Simulation summary

ωB97M-V//ωB97X-D3(BJ) run on e + SeI3 → I + SeI2+ + 2e (dissociative ionization, gas phase) (remark: not checked against measurements) finished: thermochemical threshold at 0 K = 8.72 eV
PBE0-D3(BJ)//ωB97X-D3(BJ) run on gas-phase dissociative electron attachment e⁻ + Si(NMe2)3(NEtMe) → Si(NMe2)3⁻ + NEtMe (remark: not checked against measurements) finished: thermochemical threshold at 0 K = 3.08 eV
CCSD(T)//ωB97X-D3(BJ) run on the gas-phase dissociative ionization e⁻ + GaH(OiPr) → GaH⁺ + OiPr + 2 e⁻ (remark: not checked against measurements) finished: thermochemical threshold at 0 K = 10.93 eV
r2SCAN-D4//ωB97X-D3(BJ) run on the gas-phase ion-pair formation e⁻ + RhF5 → RhF4⁺ + F⁻ + e⁻ (remark: not checked against measurements; a ground state's spin is unsure) finished: thermochemical threshold at 0 K = 10.86 eV